Relaxed structures from a DFT study of SiH3N(CH3)2 adsorbed on Si-terminated C54-TiSi2(111) precovered with 1.7 C6H6 per nm²

They can include metastable forms and reference structures, such as a clean host or a free molecule. Learned potentials proposed many of the starting structures, and made any amorphous part.

A slab (C20H27NSi65Ti32), relaxed in rev-vdW-DF2 with the first 40 atoms held:
145
Lattice="13.9682 0 0 -5.9337 13.0041 0 0 0 25" pbc="T T F"
Si 10.981 0.555 6
Si 1.509 2.181 6
Si 6.006 3.806 6
Si 10.502 5.432 6
Si 1.03 7.057 6
Si 5.526 8.683 6
Si -3.946 10.308 6
Si 0.551 11.934 6
Si 8.08 1.548 6.934
Si -1.392 3.174 6.934
Si 3.104 4.799 6.934
Si 7.601 6.425 6.934
Si -1.871 8.05 6.934
Si 2.625 9.676 6.934
Si 7.122 11.301 6.934
Si -2.35 12.927 6.934
Ti 13.449 0.798 7.256
Ti 3.977 2.423 7.256
Ti 8.473 4.049 7.256
Ti -0.999 5.674 7.256
Ti 3.498 7.3 7.256
Ti 7.994 8.925 7.256
Ti -1.478 10.551 7.256
Ti 3.019 12.176 7.256
Ti 6.051 0.165 8.19
Ti 10.548 1.791 8.19
Ti 1.076 3.416 8.19
Ti 5.572 5.042 8.19
Ti 10.068 6.667 8.19
Ti 0.597 8.293 8.19
Ti 5.093 9.918 8.19
Ti -4.379 11.544 8.19
Si 1.948 1.04 8.512
Si 6.445 2.666 8.512
Si 10.941 4.291 8.512
Si 1.469 5.917 8.512
Si 5.965 7.542 8.512
Si -3.506 9.168 8.512
Si 0.99 10.793 8.512
Si 5.486 12.419 8.512
Si 8.492 0.448 9.444
Si 12.992 2.103 9.444
Si -1.449 6.965 9.448
Si 3.537 3.705 9.461
Si 8.026 5.327 9.456
Si 3.049 8.578 9.457
Si 7.544 10.212 9.455
Si -1.924 11.832 9.45
Si 4.341 1.286 9.733
Si 8.833 2.92 9.722
Si -0.635 4.554 9.734
Si 3.856 6.172 9.732
Si 8.355 7.791 9.736
Si -1.111 9.423 9.742
Si 3.372 11.044 9.717
Si 7.868 12.694 9.753
Si 1.45 2.279 10.546
Si 5.945 3.911 10.546
Si 10.428 5.548 10.538
Si 0.952 7.173 10.533
Si 5.461 8.785 10.547
Si -3.991 10.408 10.538
Si 0.469 12.041 10.542
Si 10.907 0.692 10.571
Ti 6.823 1.524 11.134
Ti 11.302 3.172 11.114
Ti 1.834 4.788 11.13
Ti 6.34 6.399 11.134
Ti -3.132 8.024 11.146
Ti 1.361 9.655 11.135
Ti 5.839 11.278 11.127
Ti -3.591 12.895 11.138
Ti 3.923 2.547 11.885
Ti 8.414 4.15 11.904
Ti -1.097 5.832 11.88
Ti 3.412 7.419 11.905
Ti 7.915 9.036 11.895
Ti -1.554 10.692 11.9
Ti 2.934 12.287 11.872
Ti 13.353 0.907 12.044
Si 4.229 5.08 12.243
Si 3.74 9.949 12.239
Si 8.231 11.548 12.181
Si 4.7 0.215 12.287
Si 9.292 1.781 12.25
Si -0.313 3.515 12.287
Si 8.714 6.692 12.263
Si -0.76 8.354 12.292
Si 1.624 2.24 12.899
Si 6.112 3.687 12.906
Si 10.601 5.323 12.901
Si 1.114 6.96 12.891
Si 5.622 8.556 12.906
Si -3.858 10.211 12.902
Si 0.658 11.847 12.905
Si 11.04 0.233 13.012
H 0.416 0.848 13.55
Si 13.013 0.508 14.621
H 5.711 10.919 14.883
N 5.289 12.993 14.965
H 10.571 1.973 15.319
H 4.027 11.327 15.313
H 7.806 12.413 15.344
H 4.469 1.779 15.524
H 13.112 1.751 15.459
H 9.076 8.277 15.47
C 5.083 11.617 15.455
H 2.62 0.112 15.576
H 9.338 0.713 15.601
H 2.84 4.085 15.562
H 4.697 5.74 15.64
H 6.958 6.987 15.606
C 10.407 0.962 15.717
C 4.682 0.733 15.757
C 2.627 5.137 15.768
C 3.668 6.067 15.808
C 7.907 6.498 15.839
C 9.098 7.223 15.76
C -2.288 12.802 15.788
H 0.493 4.832 15.905
H -2.718 7.159 15.942
C 5.996 0.328 16.005
H 6.807 1.06 15.962
C 1.31 5.556 15.959
C 10.317 6.596 16.025
C 3.394 7.415 16.047
H 4.209 8.142 16.07
H -2.824 10.731 16.086
C -2.013 11.463 16.067
C 7.933 5.148 16.194
C 1.035 6.906 16.198
C 2.077 7.836 16.244
H 7.003 4.579 16.256
H 0.002 7.235 16.338
C -0.7 11.056 16.315
C 0.338 11.99 16.282
C 10.344 5.244 16.38
H 1.86 8.892 16.417
C 9.152 4.523 16.468
H -0.484 10.006 16.524
H 5.35 11.553 16.523
H 1.366 11.671 16.469
H 11.299 4.752 16.583
H 10.681 0.942 16.785
H 9.169 3.469 16.753

A slab (C20H27NSi65Ti32), relaxed in rev-vdW-DF2 with the first 40 atoms held:
145
Lattice="13.9682 0 0 -5.9337 13.0041 0 0 0 25" pbc="T T F"
Si 10.981 0.555 6
Si 1.509 2.181 6
Si 6.006 3.806 6
Si 10.502 5.432 6
Si 1.03 7.057 6
Si 5.526 8.683 6
Si -3.946 10.308 6
Si 0.551 11.934 6
Si 8.08 1.548 6.934
Si -1.392 3.174 6.934
Si 3.104 4.799 6.934
Si 7.601 6.425 6.934
Si -1.871 8.05 6.934
Si 2.625 9.676 6.934
Si 7.122 11.301 6.934
Si -2.35 12.927 6.934
Ti 13.449 0.798 7.256
Ti 3.977 2.423 7.256
Ti 8.473 4.049 7.256
Ti -0.999 5.674 7.256
Ti 3.498 7.3 7.256
Ti 7.994 8.925 7.256
Ti -1.478 10.551 7.256
Ti 3.019 12.176 7.256
Ti 6.051 0.165 8.19
Ti 10.548 1.791 8.19
Ti 1.076 3.416 8.19
Ti 5.572 5.042 8.19
Ti 10.068 6.667 8.19
Ti 0.597 8.293 8.19
Ti 5.093 9.918 8.19
Ti -4.379 11.544 8.19
Si 1.948 1.04 8.512
Si 6.445 2.666 8.512
Si 10.941 4.291 8.512
Si 1.469 5.917 8.512
Si 5.965 7.542 8.512
Si -3.506 9.168 8.512
Si 0.99 10.793 8.512
Si 5.486 12.419 8.512
Si 7.546 10.203 9.449
Si 8.508 0.453 9.459
Si 13.003 2.078 9.457
Si 3.53 3.705 9.455
Si 8.029 5.33 9.458
Si -1.444 6.958 9.462
Si 3.053 8.579 9.457
Si -1.929 11.833 9.454
Si 4.336 1.293 9.733
Si 8.834 2.921 9.736
Si -0.639 4.542 9.736
Si 3.861 6.171 9.743
Si 8.352 7.796 9.73
Si -1.121 9.423 9.74
Si 3.38 11.042 9.736
Si 7.875 12.674 9.727
Si 10.917 0.661 10.547
Si 1.444 2.286 10.543
Si 5.934 3.919 10.529
Si 0.966 7.165 10.543
Si 5.46 8.792 10.547
Si 0.483 12.045 10.543
Si 10.441 5.548 10.552
Si -4.025 10.438 10.551
Ti 6.817 1.53 11.138
Ti 11.316 3.15 11.133
Ti 1.841 4.774 11.138
Ti 6.338 6.399 11.139
Ti 1.368 9.655 11.135
Ti 5.87 11.278 11.137
Ti -3.608 12.906 11.128
Ti -3.138 8.044 11.156
Ti 13.379 0.912 11.908
Ti 3.893 2.56 11.893
Ti 8.392 4.177 11.906
Ti -1.078 5.809 11.898
Ti 3.423 7.437 11.907
Ti 7.926 9.053 11.885
Ti -1.599 10.682 11.905
Ti 2.938 12.307 11.896
Si 4.696 0.221 12.267
Si 9.202 1.836 12.259
Si -0.278 3.458 12.259
Si 4.211 5.094 12.285
Si 8.712 6.712 12.266
Si -0.756 8.354 12.274
Si 3.755 9.968 12.261
Si 8.309 11.557 12.261
Si 11.078 0.432 12.905
Si 1.605 2.084 12.908
Si 6.09 3.704 12.882
Si 10.597 5.313 12.913
Si 1.122 6.951 12.899
Si 5.639 8.587 12.912
Si 0.634 11.828 12.896
Si -3.851 10.109 13.015
H 9.694 7.784 15.022
H -2.55 8.24 15.011
H 7.973 9.482 15.124
N -3.913 9.868 15.143
H -0.656 4.971 15.35
H -1.362 10.618 15.316
H -3.092 12.407 15.292
H 1.555 9.777 15.408
H 8.409 11.19 15.38
H 3.333 11.517 15.428
H 11.579 3.193 15.452
C -3.529 8.467 15.46
H 7.155 0.64 15.607
C 8.685 10.155 15.632
C 12.609 2.965 15.738
C -0.384 3.964 15.674
C 2.571 9.515 15.715
C 3.57 10.491 15.721
H 4.924 1.731 15.791
C 7.085 1.712 15.812
H 9.225 1.999 15.833
Si -2.704 11.057 15.776
C 5.834 2.323 15.918
C 8.246 2.477 15.932
H 1.709 4.442 15.92
C 0.942 3.667 15.997
C 12.958 1.673 16.137
H 2.096 7.437 16.058
C 2.876 8.2 16.07
C 4.876 10.151 16.079
H 5.658 10.915 16.067
H 12.196 0.892 16.182
C 5.745 3.699 16.15
C 8.159 3.852 16.162
H 4.765 4.178 16.215
H 9.069 4.45 16.242
C 6.908 4.463 16.273
C 1.292 2.374 16.394
H 6.839 5.542 16.434
C 4.182 7.859 16.43
C 5.181 8.834 16.433
C 0.314 1.38 16.47
H 2.33 2.142 16.644
H -3.485 8.312 16.552
H 4.422 6.829 16.703
H 6.202 8.564 16.714
H 8.623 10.008 16.724
H 0.587 0.371 16.787
H -2.807 10.981 17.268

A slab (C20H27NSi65Ti32), relaxed in rev-vdW-DF2 with the first 40 atoms held:
145
Lattice="13.9682 0 0 -5.9337 13.0041 0 0 0 25" pbc="T T F"
Si 10.981 0.555 6
Si 1.509 2.181 6
Si 6.006 3.806 6
Si 10.502 5.432 6
Si 1.03 7.057 6
Si 5.526 8.683 6
Si -3.946 10.308 6
Si 0.551 11.934 6
Si 8.08 1.548 6.934
Si -1.392 3.174 6.934
Si 3.104 4.799 6.934
Si 7.601 6.425 6.934
Si -1.871 8.05 6.934
Si 2.625 9.676 6.934
Si 7.122 11.301 6.934
Si -2.35 12.927 6.934
Ti 13.449 0.798 7.256
Ti 3.977 2.423 7.256
Ti 8.473 4.049 7.256
Ti -0.999 5.674 7.256
Ti 3.498 7.3 7.256
Ti 7.994 8.925 7.256
Ti -1.478 10.551 7.256
Ti 3.019 12.176 7.256
Ti 6.051 0.165 8.19
Ti 10.548 1.791 8.19
Ti 1.076 3.416 8.19
Ti 5.572 5.042 8.19
Ti 10.068 6.667 8.19
Ti 0.597 8.293 8.19
Ti 5.093 9.918 8.19
Ti -4.379 11.544 8.19
Si 1.948 1.04 8.512
Si 6.445 2.666 8.512
Si 10.941 4.291 8.512
Si 1.469 5.917 8.512
Si 5.965 7.542 8.512
Si -3.506 9.168 8.512
Si 0.99 10.793 8.512
Si 5.486 12.419 8.512
Si 8.504 0.46 9.45
Si -1.432 6.959 9.443
Si 3.042 8.594 9.449
Si 13.006 2.076 9.451
Si 3.548 3.704 9.462
Si 8.021 5.342 9.505
Si 7.528 10.239 9.451
Si -1.924 11.837 9.452
Si 4.339 1.302 9.738
Si 8.84 2.915 9.731
Si -0.629 4.545 9.739
Si 3.844 6.17 9.737
Si 8.342 7.805 9.743
Si -1.12 9.424 9.721
Si 3.379 11.062 9.729
Si 7.88 12.678 9.746
Si 10.909 0.643 10.546
Si 1.436 2.295 10.536
Si 10.525 5.533 10.541
Si 0.968 7.169 10.543
Si 5.431 8.783 10.513
Si -4.031 10.407 10.54
Si 0.486 12.059 10.546
Si 5.969 3.978 10.552
Ti 6.82 1.547 11.126
Ti 11.326 3.129 11.12
Ti 1.844 4.778 11.134
Ti -3.091 8.047 11.116
Ti 1.334 9.665 11.1
Ti -3.618 12.906 11.137
Ti 5.847 11.244 11.199
Ti 6.36 6.495 11.525
Ti 13.358 0.94 11.899
Ti 3.893 2.564 11.911
Ti 8.438 4.159 11.893
Ti -1.052 5.809 11.904
Ti 3.408 7.471 11.881
Ti -1.528 10.689 11.883
Ti 2.912 12.341 11.888
Ti 7.939 9.027 11.985
Si 8.916 6.664 12.097
Si 4.705 0.224 12.236
Si 9.196 1.835 12.273
Si -0.272 3.462 12.284
Si 4.193 5.095 12.262
Si -0.738 8.347 12.27
Si 3.63 10.011 12.299
Si 8.232 11.62 12.27
Si 11.069 0.465 12.909
Si 1.601 2.062 12.892
Si 6.113 3.674 12.896
Si 10.666 5.185 12.923
Si 1.144 6.964 12.91
Si 5.49 8.791 12.923
Si -3.813 10.292 12.887
Si 0.643 11.83 12.912
H 6.382 6.235 13.441
H 8.167 8.867 13.834
Si 7.345 7.436 13.913
N 5.916 8.316 14.807
H 4.651 6.617 14.85
H 8.082 6.754 15.031
H 6.958 10.142 15.097
H 9.127 3.543 15.443
C 4.937 7.457 15.499
H -2.866 8.025 15.499
H -1.1 9.777 15.457
H 7.237 1.942 15.581
C 6.276 9.478 15.646
H -2.904 12.136 15.594
H 5.057 0.568 15.732
C 9.314 2.505 15.73
C -1.834 7.766 15.749
H 4.031 8.04 15.732
C -0.842 8.749 15.721
C 2.929 0.202 15.789
C 8.25 1.604 15.813
H 0.771 0.142 15.854
C 1.662 0.769 15.934
C 4.066 1.01 15.86
H 11.452 2.774 15.901
H 5.364 10.044 15.897
C 10.617 2.074 15.99
C 0.483 8.412 16.007
H 1.261 9.179 15.965
C 3.937 2.383 16.081
H 4.827 3.015 16.128
H -2.279 5.679 16.087
C -1.503 6.448 16.07
C 8.486 0.274 16.162
C 1.532 2.144 16.155
C 2.67 2.951 16.23
H 1.721 12.571 16.221
C 10.854 0.742 16.339
H 0.538 2.587 16.256
C 0.814 7.092 16.326
H 2.568 4.027 16.385
C -0.179 6.11 16.359
H 5.37 7.068 16.436
C 3.854 12.848 16.43
H 11.874 0.403 16.538
H 1.851 6.825 16.546
H 0.081 5.079 16.605
H 6.759 9.142 16.578
H 4.036 11.807 16.706

A slab (C20H27NSi65Ti32), relaxed in rev-vdW-DF2 with the first 40 atoms held:
145
Lattice="13.9682 0 0 -5.9337 13.0041 0 0 0 25" pbc="T T F"
Si 10.981 0.555 6
Si 1.509 2.181 6
Si 6.006 3.806 6
Si 10.502 5.432 6
Si 1.03 7.057 6
Si 5.526 8.683 6
Si -3.946 10.308 6
Si 0.551 11.934 6
Si 8.08 1.548 6.934
Si -1.392 3.174 6.934
Si 3.104 4.799 6.934
Si 7.601 6.425 6.934
Si -1.871 8.05 6.934
Si 2.625 9.676 6.934
Si 7.122 11.301 6.934
Si -2.35 12.927 6.934
Ti 13.449 0.798 7.256
Ti 3.977 2.423 7.256
Ti 8.473 4.049 7.256
Ti -0.999 5.674 7.256
Ti 3.498 7.3 7.256
Ti 7.994 8.925 7.256
Ti -1.478 10.551 7.256
Ti 3.019 12.176 7.256
Ti 6.051 0.165 8.19
Ti 10.548 1.791 8.19
Ti 1.076 3.416 8.19
Ti 5.572 5.042 8.19
Ti 10.068 6.667 8.19
Ti 0.597 8.293 8.19
Ti 5.093 9.918 8.19
Ti -4.379 11.544 8.19
Si 1.948 1.04 8.512
Si 6.445 2.666 8.512
Si 10.941 4.291 8.512
Si 1.469 5.917 8.512
Si 5.965 7.542 8.512
Si -3.506 9.168 8.512
Si 0.99 10.793 8.512
Si 5.486 12.419 8.512
Si 8.509 0.452 9.456
Si 13 2.076 9.45
Si 3.526 3.707 9.453
Si 8.029 5.33 9.459
Si -1.445 6.955 9.459
Si 3.051 8.58 9.456
Si 7.551 10.207 9.459
Si -1.922 11.833 9.463
Si 4.334 1.295 9.733
Si 8.833 2.917 9.737
Si -0.638 4.546 9.73
Si 3.859 6.17 9.735
Si 8.356 7.797 9.739
Si -1.117 9.417 9.739
Si 3.381 11.046 9.741
Si 7.875 12.672 9.733
Si 10.916 0.663 10.544
Si 1.425 2.307 10.547
Si 10.437 5.539 10.547
Si 0.966 7.159 10.544
Si 5.457 8.796 10.527
Si 5.939 3.918 10.55
Si -4.005 10.427 10.552
Si 0.49 12.04 10.55
Ti 6.823 1.526 11.128
Ti 11.323 3.151 11.138
Ti 1.846 4.771 11.136
Ti 6.338 6.406 11.139
Ti -3.131 8.028 11.136
Ti 1.361 9.647 11.136
Ti 5.859 11.275 11.141
Ti -3.617 12.924 11.161
Ti 13.384 0.926 11.89
Ti 3.861 2.555 11.893
Ti 8.385 4.18 11.902
Ti -1.071 5.791 11.908
Ti 3.417 7.435 11.896
Ti 7.915 9.056 11.908
Ti -1.552 10.687 11.899
Ti 2.939 12.311 11.902
Si 4.706 0.226 12.257
Si 9.207 1.843 12.251
Si -0.212 3.43 12.269
Si 4.219 5.095 12.268
Si 8.72 6.713 12.267
Si -0.759 8.337 12.267
Si 3.73 9.971 12.282
Si 8.236 11.589 12.267
Si 11.084 0.458 12.904
Si 6.082 3.681 12.912
Si 10.596 5.31 12.904
Si 1.124 6.964 12.909
Si 5.609 8.582 12.879
Si -3.846 10.201 12.911
Si 0.646 11.825 12.914
Si 1.611 2.002 13.013
H 3.505 0.824 15.065
H 7.589 1.326 15.067
N 1.662 1.872 15.121
H -3.877 12.788 15.05
H 3.292 3.228 15.165
H 13.422 0.399 15.259
H -0.805 2.88 15.314
H 1.687 3.992 15.296
H -2.656 8.371 15.442
C 2.495 0.695 15.485
H 8.753 3.475 15.521
H -0.628 9.807 15.48
C 2.291 3.129 15.612
C 8.473 1.342 15.71
Si -0.029 1.696 15.759
C -1.698 7.95 15.757
C -0.558 8.757 15.774
H 8.662 10.192 15.938
C 9.128 2.549 15.965
H 8.806 7.708 15.98
C 7.83 8.199 16.009
C 5.336 9.458 16.049
C 7.749 9.594 15.985
H 4.36 9.949 16.039
C 6.503 10.224 16.004
H 6.437 11.313 15.96
H 2.519 12.213 16.038
H -2.498 5.971 16.09
H 6.727 6.341 16.052
C -1.607 6.603 16.112
C 6.665 7.432 16.054
H 4.503 7.462 16.085
C 5.417 8.061 16.072
C 0.677 8.214 16.138
H 1.571 8.842 16.135
C 8.961 0.152 16.255
C -0.374 6.062 16.485
C 0.768 6.865 16.494
H 2.566 0.592 16.581
H 2.378 3.114 16.712
C 10.267 2.567 16.772
H -0.307 5.008 16.766
H 1.734 6.441 16.779
H 10.777 3.512 16.977
C 10.097 0.17 17.066
H 0.131 1.688 17.247
C 10.749 1.378 17.327
H 4.539 12.247 17.504
H 11.622 1.394 17.983

A slab (C20H27NSi65Ti32), relaxed in rev-vdW-DF2 with the first 40 atoms held:
145
Lattice="13.9682 0 0 -5.9337 13.0041 0 0 0 25" pbc="T T F"
Si 10.981 0.555 6
Si 1.509 2.181 6
Si 6.006 3.806 6
Si 10.502 5.432 6
Si 1.03 7.057 6
Si 5.526 8.683 6
Si -3.946 10.308 6
Si 0.551 11.934 6
Si 8.08 1.548 6.934
Si -1.392 3.174 6.934
Si 3.104 4.799 6.934
Si 7.601 6.425 6.934
Si -1.871 8.05 6.934
Si 2.625 9.676 6.934
Si 7.122 11.301 6.934
Si -2.35 12.927 6.934
Ti 13.449 0.798 7.256
Ti 3.977 2.423 7.256
Ti 8.473 4.049 7.256
Ti -0.999 5.674 7.256
Ti 3.498 7.3 7.256
Ti 7.994 8.925 7.256
Ti -1.478 10.551 7.256
Ti 3.019 12.176 7.256
Ti 6.051 0.165 8.19
Ti 10.548 1.791 8.19
Ti 1.076 3.416 8.19
Ti 5.572 5.042 8.19
Ti 10.068 6.667 8.19
Ti 0.597 8.293 8.19
Ti 5.093 9.918 8.19
Ti -4.379 11.544 8.19
Si 1.948 1.04 8.512
Si 6.445 2.666 8.512
Si 10.941 4.291 8.512
Si 1.469 5.917 8.512
Si 5.965 7.542 8.512
Si -3.506 9.168 8.512
Si 0.99 10.793 8.512
Si 5.486 12.419 8.512
Si 3.05 8.578 9.449
Si 8.506 0.452 9.457
Si 13.003 2.079 9.455
Si 3.533 3.705 9.457
Si 8.028 5.333 9.462
Si -1.443 6.954 9.457
Si 7.543 10.208 9.454
Si -1.921 11.831 9.459
Si 4.337 1.295 9.734
Si 8.833 2.916 9.736
Si -0.635 4.545 9.742
Si 3.857 6.171 9.73
Si 8.352 7.798 9.741
Si -1.115 9.417 9.739
Si 3.379 11.049 9.729
Si 7.876 12.672 9.733
Si 10.916 0.661 10.542
Si 1.44 2.294 10.532
Si 10.438 5.54 10.538
Si 0.963 7.167 10.544
Si -4.011 10.419 10.546
Si 5.944 3.923 10.551
Si 5.448 8.813 10.551
Si 0.489 12.04 10.552
Ti 6.82 1.526 11.133
Ti 11.313 3.149 11.139
Ti 1.842 4.774 11.139
Ti -3.128 8.028 11.136
Ti 1.374 9.652 11.137
Ti 5.864 11.281 11.128
Ti -3.612 12.909 11.137
Ti 6.334 6.419 11.156
Ti 13.367 0.934 11.894
Ti 3.897 2.552 11.905
Ti 8.395 4.185 11.896
Ti -1.071 5.811 11.906
Ti 3.432 7.428 11.886
Ti 7.874 9.057 11.906
Ti -1.557 10.68 11.899
Ti 2.948 12.291 11.909
Si 4.712 0.208 12.247
Si 9.194 1.834 12.259
Si -0.283 3.468 12.284
Si 4.216 5.087 12.268
Si 8.713 6.73 12.275
Si -0.742 8.342 12.268
Si 3.814 9.932 12.265
Si 8.238 11.599 12.268
Si 11.078 0.46 12.905
Si 1.595 2.075 12.887
Si 6.103 3.691 12.91
Si 10.594 5.332 12.891
Si 1.143 6.961 12.907
Si -3.86 10.198 12.9
Si 0.649 11.806 12.915
Si 5.622 8.482 13.014
H 5.312 6.137 15.015
H 7.01 6.679 15.02
H 3.504 7.756 15.116
N 5.567 8.235 15.142
H 8.08 9.098 15.33
H 6.273 10.809 15.265
H 9.128 3.522 15.363
H 3.861 9.479 15.385
C 6.018 6.855 15.46
H -2.919 8.004 15.499
H -2.715 12.054 15.497
H 7.29 1.865 15.563
C 4.183 8.456 15.63
H -1.086 9.685 15.551
C 3.028 0.099 15.735
H 5.115 0.648 15.68
C 9.348 2.503 15.689
C 4.091 0.999 15.831
C 8.314 1.571 15.806
H 11.477 2.845 15.838
C -1.904 7.697 15.764
C -0.875 8.64 15.788
Si 6.716 9.484 15.772
H -5.051 12.855 15.798
C 1.718 0.549 15.904
C 10.665 2.123 15.959
H -2.437 5.621 16.027
C -1.631 6.357 16.048
C 3.846 2.347 16.101
C 0.428 8.242 16.094
H 1.232 8.982 16.1
C 8.594 0.262 16.203
C 1.471 1.898 16.176
H 4.678 3.052 16.164
H 0.443 2.25 16.295
C 2.535 2.797 16.276
H 1.851 12.536 16.287
C 10.945 0.813 16.354
C -0.328 5.958 16.352
C 0.702 6.9 16.374
H 2.342 3.854 16.471
C 3.975 12.889 16.482
H 11.976 0.513 16.558
H -0.115 4.908 16.566
H 1.722 6.586 16.608
H 6.06 6.701 16.552
H 4.126 8.297 16.721
H 4.195 11.866 16.794
H 6.601 9.424 17.263

A slab (C20H27NSi65Ti32), relaxed in rev-vdW-DF2 with the first 40 atoms held:
145
Lattice="13.9682 0 0 -5.9337 13.0041 0 0 0 27.5" pbc="T T F"
Si 10.981 0.555 6
Si 1.509 2.181 6
Si 6.006 3.806 6
Si 10.502 5.432 6
Si 1.03 7.057 6
Si 5.526 8.683 6
Si -3.946 10.308 6
Si 0.551 11.934 6
Si 8.08 1.548 6.934
Si -1.392 3.174 6.934
Si 3.104 4.799 6.934
Si 7.601 6.425 6.934
Si -1.871 8.05 6.934
Si 2.625 9.676 6.934
Si 7.122 11.301 6.934
Si -2.35 12.927 6.934
Ti 13.449 0.798 7.256
Ti 3.977 2.423 7.256
Ti 8.473 4.049 7.256
Ti -0.999 5.674 7.256
Ti 3.498 7.3 7.256
Ti 7.994 8.925 7.256
Ti -1.478 10.551 7.256
Ti 3.019 12.176 7.256
Ti 6.051 0.165 8.19
Ti 10.548 1.791 8.19
Ti 1.076 3.416 8.19
Ti 5.572 5.042 8.19
Ti 10.068 6.667 8.19
Ti 0.597 8.293 8.19
Ti 5.093 9.918 8.19
Ti -4.379 11.544 8.19
Si 1.948 1.04 8.512
Si 6.445 2.666 8.512
Si 10.941 4.291 8.512
Si 1.469 5.917 8.512
Si 5.965 7.542 8.512
Si -3.506 9.168 8.512
Si 0.99 10.793 8.512
Si 5.486 12.419 8.512
Si 8.505 0.455 9.457
Si 13.003 2.081 9.457
Si 3.529 3.705 9.457
Si 8.026 5.334 9.456
Si -1.446 6.958 9.456
Si 3.053 8.581 9.455
Si 7.549 10.209 9.456
Si -1.923 11.831 9.457
Si 4.334 1.292 9.736
Si 8.831 2.922 9.732
Si -0.638 4.546 9.74
Si 3.859 6.171 9.737
Si 8.356 7.798 9.743
Si -1.116 9.421 9.741
Si 3.378 11.047 9.738
Si 7.876 12.673 9.739
Si 5.935 3.92 10.528
Si 10.44 5.544 10.531
Si 0.962 7.17 10.526
Si 5.467 8.792 10.537
Si -4.006 10.417 10.544
Si 10.923 0.665 10.551
Si 1.446 2.291 10.552
Si 0.487 12.043 10.551
Ti 6.814 1.532 11.137
Ti 11.314 3.155 11.141
Ti 1.841 4.782 11.14
Ti 6.337 6.401 11.137
Ti -3.133 8.029 11.141
Ti 1.363 9.652 11.133
Ti 5.859 11.277 11.135
Ti -3.612 12.904 11.135
Ti 13.363 0.937 11.904
Ti 3.886 2.56 11.899
Ti 8.385 4.184 11.905
Ti -1.071 5.817 11.906
Ti 3.421 7.439 11.895
Ti 7.909 9.068 11.905
Ti -1.561 10.692 11.901
Ti 2.935 12.31 11.903
Si 9.2 1.838 12.234
Si 4.695 0.222 12.268
Si -0.28 3.472 12.268
Si 4.212 5.099 12.282
Si 8.701 6.729 12.283
Si -0.76 8.354 12.283
Si 3.733 9.974 12.271
Si 8.232 11.604 12.269
Si 11.072 0.445 12.915
Si 1.596 2.079 12.919
Si 6.084 3.699 12.884
Si 10.585 5.345 12.879
Si 1.127 6.983 12.883
Si 5.611 8.589 12.899
Si -3.856 10.213 12.905
Si 0.643 11.832 12.915
H 7.232 11.928 15.538
H 8.902 1.164 15.562
H 9.837 3.467 15.648
H -2.73 7.443 15.641
H 4.768 11.576 15.622
C 8.238 2.017 15.723
H -1.239 9.432 15.729
H 6.454 0.804 15.803
C 8.764 3.311 15.772
H -1.763 5.153 15.821
C -1.652 7.311 15.767
C -0.816 8.429 15.813
C 5.447 10.749 15.844
C 6.828 10.946 15.797
C 6.865 1.814 15.863
C -1.11 6.027 15.86
H 12.808 1.295 15.96
C 7.916 4.403 15.968
H 8.324 5.415 15.992
C 0.269 5.859 15.996
C 1.107 6.978 16.039
C 0.563 8.263 15.951
H 1.218 9.137 15.97
H 8.774 10.042 16.036
C 6.015 2.906 16.057
C 6.542 4.2 16.113
H 0.694 4.855 16.052
H 2.187 6.847 16.137
C 7.694 9.885 16.07
H 4.94 2.749 16.155
H 3.852 9.332 16.183
C 4.932 9.489 16.157
H 5.876 5.053 16.257
C 5.799 8.428 16.428
C 7.181 8.626 16.383
H 7.86 7.799 16.599
H 5.395 7.444 16.676
H 11.964 2.617 16.811
C 12.303 1.566 16.912
H 11.409 0.934 17.017
H 1.016 2.015 17.112
H 0.119 3.322 17.942
C 0.39 2.251 17.998
N 13.169 1.422 18.064
H 1.01 2.112 18.896
H 8.032 11.968 18.911
Si 13.059 0.125 19.201
H 5.716 12.643 19.184
H 13.436 0.642 20.551
